Calculated properties

Within DFT (r2SCAN), an O atom (bonded to 1 In and 3 Zn; 2.73 Å from the defect) at an O vacancy (charge 0; the missing O was bonded to 1 In and 3 Zn; nearest metals Zn at 1.6 Å, In at 1.6 Å, Zn at 2.2 Å, Zn at 2.8 Å and In at 3.3 Å) in a-In-Zn-O (cation ratio In:Zn = 1:2) (remark: not checked against measurements; a learned potential made the glass; it may ionize in a larger cell; with the core hole its sign may differ) is found to have a ΔEB(O 1s, initial state) with respect to the pristine-film O average of 0.24 eV and a change in the atom's initial-state O 1s binding energy on introducing the defect of 0.29 eV.

An O atom (bonded to 2 In and 1 Ga; 3.76 Å from the defect) at an O vacancy (charge +2; the missing O was bonded to 1 In and 2 Ga; nearest metals Ga at 2.2 Å, In at 2.2 Å, Ga at 2.8 Å, Zn at 3.0 Å and In at 3.1 Å) in amorphous In-Ga-Zn-O (In:Ga:Zn = 2:3:1) was studied in DFT (r2SCAN) (remark: not checked against measurements; a learned potential made the glass; without the cell's charged background, about 0.2 eV higher per unit of positive charge; with the core hole its sign may differ), where its ΔEB(O 1s, initial state) with respect to the pristine-film O average equals -0.10 eV and its change in the atom's initial-state O 1s binding energy on introducing the defect equals -0.26 eV.

Within DFT (r2SCAN), an O atom (neighbours Zn at 1.95 Å (which has 4 O), Zn at 1.98 Å (3 O), In at 2.08 Å (5 O), Zn at 2.23 Å (5 O); 2.74 Å from the defect) at an O vacancy with one H 4.2 Å away (charge -1; as H on metal; the missing O was bonded to 2 In, 1 Ga and 1 Zn; the metals nearest to the vacant site are In at 1.6 Å, In at 2.0 Å, Zn at 2.2 Å, Ga at 3.3 Å and Ga at 3.4 Å) in amorphous InGaZnO4 (a-InGaZnO4) (remark: not checked against measurements; a learned potential made the glass; metals trap two of the electrons, and in HSE06 such forms are almost never as stable as charge +1; without the cell's charged background, about 0.2 eV higher per unit of positive charge; with the core hole its sign may differ) is found to have a ΔEB(O 1s, initial state) with respect to the pristine-film O average of -0.20 eV and a change in the atom's initial-state O 1s binding energy on introducing the defect of 0.48 eV.

An O atom (bonded to 1 Ga and 2 Zn; 3.71 Å from the defect) at interstitial H (charge +1; as a hydroxyl; nearest metals Zn at 2.4 Å, Zn at 2.5 Å, Zn at 2.6 Å, Zn at 2.8 Å and Zn at 2.8 Å) in a-Ga-Zn-O (cation ratio Ga:Zn = 1:5) was studied in DFT (r2SCAN) (remark: not checked against measurements; a learned potential made the glass; without the cell's charged background, about 0.2 eV higher per unit of positive charge; with the core hole its sign may differ), where its ΔEB(O 1s, initial state) with respect to the pristine-film O average equals -0.33 eV and its change in the atom's initial-state O 1s binding energy on introducing the defect equals 0.03 eV.

Within DFT (r2SCAN), an O atom (bonded to 1 In, 1 Ga and 1 Zn; 3.01 Å from the defect) at an O vacancy holding one H (charge -1; as H on metal; the missing O was bonded to 1 In, 1 Ga and 1 Zn; nearest metals Ga at 1.7 Å, In at 2.2 Å, Zn at 2.4 Å, Zn at 3.1 Å and Zn at 3.2 Å) in amorphous In-Ga-Zn oxide (In:Ga:Zn = 1:1:2) (remark: not checked against measurements; a learned potential made the glass; it may ionize in a larger cell; metals trap two of the electrons, and in HSE06 such forms are almost never as stable as charge +1; without the cell's charged background, about 0.2 eV higher per unit of positive charge; with the core hole its sign may differ) is found to have a ΔEB(O 1s, initial state) with respect to the pristine-film O average of -0.43 eV and a change in the atom's initial-state O 1s binding energy on introducing the defect of -0.17 eV.

An O atom (bonded to 2 Ga and 1 Zn; 3.79 Å from the defect) at an O vacancy (charge +2; the missing O was bonded to 2 Ga and 1 Zn; nearest metals Ga at 2.0 Å, Ga at 2.4 Å, Zn at 2.7 Å, Ga at 3.5 Å and Ga at 3.7 Å) in amorphous Ga-Zn oxide (Ga:Zn = 1:1) was studied in DFT (r2SCAN) (remark: not checked against measurements; a learned potential made the glass; without the cell's charged background, about 0.2 eV higher per unit of positive charge; with the core hole its sign may differ), where its ΔEB(O 1s, initial state) with respect to the pristine-film O average equals 0.22 eV and its change in the atom's initial-state O 1s binding energy on introducing the defect equals 0.14 eV.

Within DFT (r2SCAN), an O atom (bonded to 3 In and 1 Ga; 3.67 Å from the defect) at an O vacancy holding one H (charge +1; as H on metal; the missing O was bonded to 4 In; nearest metals In at 2.2 Å, In at 2.2 Å, In at 2.4 Å, In at 2.6 Å and In at 3.6 Å) in a-In-Ga-O (cation ratio In:Ga = 2:1) (remark: not checked against measurements; a learned potential made the glass; without the cell's charged background, about 0.2 eV higher per unit of positive charge; with the core hole its sign may differ) is found to have a ΔEB(O 1s, initial state) with respect to the pristine-film O average of -0.20 eV and a change in the atom's initial-state O 1s binding energy on introducing the defect of 0.09 eV.

Within DFT (r2SCAN), an O atom (bonded to 2 In and 1 Ga; 3.43 Å from the defect) at an O vacancy holding one H (charge +1; as H on metal; the missing O was bonded to 2 In and 1 Zn; nearest metals In at 2.1 Å, Zn at 2.5 Å, Zn at 2.6 Å, In at 2.7 Å and Zn at 3.2 Å) in amorphous In-Ga-Zn-O (In:Ga:Zn = 2:1:2) (remark: not checked against measurements; a learned potential made the glass; without the cell's charged background, about 0.2 eV higher per unit of positive charge; with the core hole its sign may differ) is found to have a ΔEB(O 1s, initial state) with respect to the pristine-film O average of 0.41 eV and a change in the atom's initial-state O 1s binding energy on introducing the defect of 0.00 eV.

Within DFT (r2SCAN), an O atom (bonded to 1 In and 2 Ga; 3.28 Å from the defect) at interstitial H (charge -1; as a hydroxyl; nearest metals Ga at 2.6 Å, Ga at 2.6 Å, Ga at 2.7 Å, Ga at 2.8 Å and Ga at 3.0 Å) in a-In-Ga-O (cation ratio In:Ga = 1:5) (remark: not checked against measurements; a learned potential made the glass; metals trap two of the electrons, and in HSE06 such forms are almost never as stable as charge +1; includes a lasting rearrangement of the glass; without the cell's charged background, about 0.2 eV higher per unit of positive charge; with the core hole its sign may differ) is found to have a ΔEB(O 1s, initial state) with respect to the pristine-film O average of -0.27 eV and a change in the atom's initial-state O 1s binding energy on introducing the defect of 0.11 eV.

An O atom (bonded to 1 In and 3 Zn; to 1 In and 2 Zn without the defect; 3.57 Å from the defect) at an O vacancy (charge 0; the missing O was bonded to 2 In and 2 Zn; nearest metals Zn at 1.7 Å, In at 1.9 Å, In at 2.3 Å, Zn at 2.3 Å and Zn at 2.9 Å) in a-In-Zn-O (cation ratio In:Zn = 1:5) was studied in DFT (r2SCAN) (remark: not checked against measurements; a learned potential made the glass; it may ionize in a larger cell; with the core hole its sign may differ), where its ΔEB(O 1s, initial state) with respect to the pristine-film O average equals -0.04 eV and its change in the atom's initial-state O 1s binding energy on introducing the defect equals 0.04 eV.

Within DFT (r2SCAN), an O atom (bonded to 1 Ga and 2 Zn; 3.61 Å from the defect) at interstitial H (charge +1; as a hydroxyl; nearest metals Ga at 2.4 Å, Ga at 2.5 Å, Ga at 2.9 Å, Ga at 3.0 Å and Ga at 3.0 Å) in a-Ga-Zn-O (cation ratio Ga:Zn = 5:1) (remark: not checked against measurements; a learned potential made the glass; without the cell's charged background, about 0.2 eV higher per unit of positive charge; with the core hole its sign may differ) is found to have a ΔEB(O 1s, initial state) with respect to the pristine-film O average of -0.22 eV and a change in the atom's initial-state O 1s binding energy on introducing the defect of 0.14 eV.

An O atom (bonded to 2 In and 2 Zn; 3.84 Å from the defect) at interstitial H (charge -1; as a hydroxyl; nearest metals In at 2.7 Å, In at 2.8 Å, Zn at 2.9 Å, In at 3.2 Å and In at 3.3 Å) in amorphous In-Ga-Zn-O (In:Ga:Zn = 10:1:1) was studied in DFT (r2SCAN) (remark: not checked against measurements; a learned potential made the glass; it may ionize in a larger cell; metals trap two of the electrons, and in HSE06 such forms are almost never as stable as charge +1; without the cell's charged background, about 0.2 eV higher per unit of positive charge; with the core hole its sign may differ), where its ΔEB(O 1s, initial state) with respect to the pristine-film O average equals -0.36 eV and its change in the atom's initial-state O 1s binding energy on introducing the defect equals -0.10 eV.

Within DFT (r2SCAN), an O atom (bonded to 4 In; 3.37 Å from the defect) at an O vacancy with one H 2.8 Å away (charge -1; as H on metal; the missing O was bonded to 3 In; the metals nearest to the vacant site are In at 1.5 Å, In at 1.9 Å, In at 2.3 Å, In at 2.8 Å and In at 3.4 Å) in amorphous In-Zn oxide (In:Zn = 5:1) (remark: not checked against measurements; a learned potential made the glass; metals trap two of the electrons, and in HSE06 such forms are almost never as stable as charge +1; without the cell's charged background, about 0.2 eV higher per unit of positive charge; with the core hole its sign may differ) is found to have a ΔEB(O 1s, initial state) with respect to the pristine-film O average of 0.65 eV and a change in the atom's initial-state O 1s binding energy on introducing the defect of 0.03 eV.

An O atom (bonded to 2 In and 2 Zn; 3.70 Å from the defect) at interstitial H (charge -1; as a hydroxyl; nearest metals Zn at 2.3 Å, In at 2.5 Å, Zn at 2.5 Å, Zn at 2.7 Å and In at 3.0 Å) in a-In-Zn-O (cation ratio In:Zn = 1:1) was studied in DFT (r2SCAN) (remark: not checked against measurements; a learned potential made the glass; it may ionize in a larger cell; metals trap two of the electrons, and in HSE06 such forms are almost never as stable as charge +1; includes a lasting rearrangement of the glass; without the cell's charged background, about 0.2 eV higher per unit of positive charge; with the core hole its sign may differ), where its ΔEB(O 1s, initial state) with respect to the pristine-film O average equals -0.08 eV and its change in the atom's initial-state O 1s binding energy on introducing the defect equals 0.21 eV.

Within DFT (r2SCAN), an O atom (bonded to 3 Zn; 3.71 Å from the defect) at interstitial H (charge +1; as a hydroxyl; nearest metals Zn at 2.4 Å, Zn at 2.5 Å, Zn at 2.6 Å, Zn at 3.2 Å and Zn at 3.2 Å) in a-Ga-Zn-O (cation ratio Ga:Zn = 1:2) (remark: not checked against measurements; a learned potential made the glass; without the cell's charged background, about 0.2 eV higher per unit of positive charge; with the core hole its sign may differ) is found to have a ΔEB(O 1s, initial state) with respect to the pristine-film O average of -0.70 eV and a change in the atom's initial-state O 1s binding energy on introducing the defect of 0.08 eV.

An O atom (bonded to 2 Ga and 1 Zn; 3.90 Å from the defect) at interstitial H (charge -1; as a hydroxyl; nearest metals Ga at 2.4 Å, Ga at 2.4 Å, Ga at 2.6 Å, Ga at 2.9 Å and Ga at 3.0 Å) in a-Ga-Zn-O (cation ratio Ga:Zn = 2:1) was studied in DFT (r2SCAN) (remark: not checked against measurements; a learned potential made the glass; metals trap two of the electrons; includes a lasting rearrangement of the glass; without the cell's charged background, about 0.2 eV higher per unit of positive charge; with the core hole its sign may differ), where its ΔEB(O 1s, initial state) with respect to the pristine-film O average equals -0.16 eV and its change in the atom's initial-state O 1s binding energy on introducing the defect equals 0.05 eV.

An O atom (bonded to 2 In and 1 Ga; 3.08 Å from the defect) at an O vacancy holding one H (charge -1; as H on metal; the missing O was bonded to 1 In and 2 Ga; nearest metals Ga at 1.6 Å, Ga at 1.6 Å, In at 2.3 Å, In at 3.4 Å and Ga at 3.6 Å) in a-In-Ga-O (cation ratio In:Ga = 1:1) was studied in DFT (r2SCAN) (remark: not checked against measurements; a learned potential made the glass; metals trap two of the electrons, and in HSE06 such forms are almost never as stable as charge +1; without the cell's charged background, about 0.2 eV higher per unit of positive charge; with the core hole its sign may differ), where its ΔEB(O 1s, initial state) with respect to the pristine-film O average equals -0.20 eV and its change in the atom's initial-state O 1s binding energy on introducing the defect equals -0.25 eV.

An O atom (bonded to 3 Ga; 2.50 Å from the defect) at interstitial H (charge -1; as H on metal; nearest metals Ga at 1.7 Å, Ga at 1.8 Å, Ga at 2.6 Å, Ga at 2.9 Å and Ga at 3.2 Å) in amorphous Ga2O3 (a-Ga2O3) was studied in DFT (r2SCAN) (remark: not checked against measurements; a learned potential made the glass; usually not the lowest form at this charge; without the cell's charged background, about 0.2 eV higher per unit of positive charge; with the core hole its sign may differ), where its ΔEB(O 1s, initial state) with respect to the pristine-film O average equals -0.67 eV and its change in the atom's initial-state O 1s binding energy on introducing the defect equals -0.14 eV.

An O atom (bonded to 3 In; 2.96 Å from the defect) at an O vacancy holding one H (charge +1; as H on metal; the missing O was bonded to 2 In and 1 Ga; nearest metals Ga at 1.7 Å, In at 2.4 Å, In at 2.6 Å, In at 3.3 Å and In at 3.6 Å) in amorphous In-Ga-Zn-O (In:Ga:Zn = 4:1:1) was studied in DFT (r2SCAN) (remark: not checked against measurements; a learned potential made the glass; without the cell's charged background, about 0.2 eV higher per unit of positive charge; with the core hole its sign may differ), where its ΔEB(O 1s, initial state) with respect to the pristine-film O average equals -0.32 eV and its change in the atom's initial-state O 1s binding energy on introducing the defect equals -0.07 eV.

An O atom (bonded to 2 In and 1 Zn; 3.41 Å from the defect) at an O vacancy with one H 2.7 Å away (charge -1; as H on metal; the missing O was bonded to 3 In and 1 Zn; the metals nearest to the vacant site are In at 1.5 Å, In at 2.1 Å, Zn at 2.2 Å, In at 2.4 Å and In at 3.7 Å) in a-In-Zn-O (cation ratio In:Zn = 2:1) was studied in DFT (r2SCAN) (remark: not checked against measurements; a learned potential made the glass; it may ionize in a larger cell; metals trap two of the electrons, and in HSE06 such forms are almost never as stable as charge +1; without the cell's charged background, about 0.2 eV higher per unit of positive charge; with the core hole its sign may differ), where its ΔEB(O 1s, initial state) with respect to the pristine-film O average equals -0.34 eV and its change in the atom's initial-state O 1s binding energy on introducing the defect equals -0.06 eV.

Within DFT (r2SCAN), an O atom (bonded to 1 In, 1 Ga and 2 Zn; to 1 Ga and 2 Zn without the defect; 3.66 Å from the defect) at interstitial H (charge -1; as a hydroxyl; nearest metals Zn at 2.5 Å, Zn at 2.5 Å, Ga at 2.6 Å, Ga at 2.6 Å and Ga at 2.9 Å) in amorphous In-Ga-Zn oxide (In:Ga:Zn = 1:2:1) (remark: not checked against measurements; a learned potential made the glass; metals trap two of the electrons, and in HSE06 such forms are almost never as stable as charge +1; includes a lasting rearrangement of the glass; without the cell's charged background, about 0.2 eV higher per unit of positive charge; with the core hole its sign may differ) is found to have a ΔEB(O 1s, initial state) with respect to the pristine-film O average of -0.47 eV and a change in the atom's initial-state O 1s binding energy on introducing the defect of -0.04 eV.

Within DFT (r2SCAN), an O atom (bonded to 4 In; 3.11 Å from the defect) at an O vacancy with one H 2.8 Å away (charge -1; as H on metal; the missing O was bonded to 4 In; the metals nearest to the vacant site are In at 1.8 Å, In at 2.1 Å, In at 2.1 Å, In at 2.6 Å and In at 3.7 Å) in amorphous In2O3 (a-In2O3) (remark: not checked against measurements; a learned potential made the glass; it may ionize in a larger cell; metals trap two of the electrons, and in HSE06 such forms are almost never as stable as charge +1; without the cell's charged background, about 0.2 eV higher per unit of positive charge; with the core hole its sign may differ) is found to have a ΔEB(O 1s, initial state) with respect to the pristine-film O average of -0.27 eV and a change in the atom's initial-state O 1s binding energy on introducing the defect of 0.00 eV.

An O atom (bonded to 4 In; 3.04 Å from the defect) at an O vacancy holding one H (charge +1; as H on metal; the missing O was bonded to 4 In; nearest metals In at 1.9 Å, In at 2.3 Å, In at 2.6 Å, In at 2.8 Å and In at 3.3 Å) in amorphous In-Ga oxide (In:Ga = 3:1) was studied in DFT (r2SCAN) (remark: not checked against measurements; a learned potential made the glass; without the cell's charged background, about 0.2 eV higher per unit of positive charge; with the core hole its sign may differ), where its ΔEB(O 1s, initial state) with respect to the pristine-film O average equals -0.23 eV and its change in the atom's initial-state O 1s binding energy on introducing the defect equals -0.04 eV.

Within DFT (r2SCAN), an O atom (bonded to 3 In and 1 Zn; 3.25 Å from the defect) at interstitial H (charge +1; as a hydroxyl; nearest metals Ga at 2.4 Å, Zn at 2.7 Å, In at 2.7 Å, Ga at 2.8 Å and In at 3.2 Å) in amorphous In-Ga-Zn-O (In:Ga:Zn = 3:2:1) (remark: not checked against measurements; a learned potential made the glass; without the cell's charged background, about 0.2 eV higher per unit of positive charge; with the core hole its sign may differ) is found to have a ΔEB(O 1s, initial state) with respect to the pristine-film O average of -0.10 eV and a change in the atom's initial-state O 1s binding energy on introducing the defect of 0.16 eV.